First-principles data

ωB97X-D3(BJ) run on gaseous SnMeF2⁺, singlet, cation of: difluoro(methyl)tin finished: energy of zero-point vibrations = 1.105 eV, lowest harmonic wavenumber ν̃_min = 75 cm-1, maximum harmonic wavenumber ν̃_max = 3214 cm-1